compound, space group, functional, enthalpy of formation [eV per atom]
Bi2Se2IBr, Pm, DFT-LDA, -0.6